First-principles data

[HSE06] Gd2S3-type yttrium sesquioxide, Zr on the Y site (ZrY), Wyckoff position 4c at (0.26, 0.25, 0.95) (remark: further charges may be stable): transition level above valence band (+1/0) = 4.26 eV, transition level below conduction band (+1/0) = 0.02 eV
[r2SCAN with HSE06 band edges] olivine-type Mg2SnS4, Li on the Mg site (LiMg), 4c position, (x, y, z) = (0.23, 0.25, 0.5), growth chemical potentials minimizing the defect's E_form (remark: further charges may be stable): formation energy with Fermi level in mid gap = 0.46 eV
[r2SCAN] KLi4NbO5 (P-1, No. 2), self-trapped hole (STH): trapping energy = 0.76 eV, level above valence band = 2.23 eV, distortion energy = 1.47 eV
[r2SCAN with HSE06 band edges] Mg2NF (I41/amd, No. 141), C on the N site (CN) (remark: further charges may be stable): transition level above valence band (+1/0) = 0.90 eV, transition level below conduction band (+1/0) = 2.71 eV, transition level above valence band (0/-1) = 1.82 eV, transition level below conduction band (0/-1) = 1.78 eV
[r2SCAN] cubic boron monoarsenide, complex of an As-on-B antisite defect and C on the As site (AsB–CAs) (remark: As_B–C_As(0) can rearrange into a lower defect; As_B–C_As can rearrange into a lower defect): transition level above valence band (0/-1) = 1.24 eV
[r2SCAN with HSE06 band edges] Li2SrGeS4 (I-42m, No. 121), H interstitial (H_i), at the chemical potential limit most favorable to the defect: formation energy with Fermi level at valence band top (charge +1) = 0.14 eV, formation energy with Fermi level at valence band top (charge -1) = 4.44 eV
[r2SCAN] ScAgGe (P-62m, No. 189), (10-10) slab, terminated by half a plane of ScAgGe over Ag: outer atoms move out from slab middle (Ag) = -0.23 Å, outer atoms move out from slab middle (Sc) = -0.27 Å, outer atoms move out from slab middle (Ge) = 0.13 Å
[r2SCAN] ZnFeSnO4 (Imma, No. 74), (101) slab, terminated by Fe over Zn and, on the other side, terminated by Zn over 4 O: mean surface energy = 1.08 J/m², mean tensile surface stress averaged over directions = -0.1 N/m
[r2SCAN] Ni2Zn3Si (Fd-3m, No. 227), neutral vacant Ni site (VNi), in the nickel-rich limit: unrelaxed formation energy = 1.49 eV, change of net moment = 0.0 μB
[r2SCAN] CuGa2O(SeO3)3 (Pmna, No. 53), neutral vacant Ga site (VGa), Wyckoff site 4h, x = 0, y = 0.51, z = 0.12, gallium-rich growth: unrelaxed formation energy = 9.58 eV, change of net moment = 0.9 μB
[r2SCAN+U] MgNi2O3 (Immm), (103) surface, ending in MgNi2O3 over MgNi2O3, from the bulk band edges: ionization potential = 5.2 eV
[r2SCAN] wolframite-type ScNbO4 (P2/c), Nb and Sc on each other's sites, charge: 0: energy to exchange two nearby atoms = 0.87 eV
[RPA+ on HSE06's orbitals] GaP, Co migration by the interstitial mechanism, zinc-blende, charge +1, unpaired electrons: 2: migration barrier (in all three dimensions) = 0.67 eV
[r2SCAN] La3Cu4P4O2 (I4/mmm, No. 139), (101) slab, terminated by half a plane of La over Cu: surface energy = 1.1 J/m2
[r2SCAN with HSE06 band edges] WZ aluminium arsenide, Al-on-As antisite defect (AlAs), at the chemical potential limit most favorable to the defect: formation energy with Fermi level in mid gap = 2.81 eV
[r2SCAN] Gd2TiO5 (Pnma), (001) surface, ending in O over Gd: surface energy = 1.4 J/m2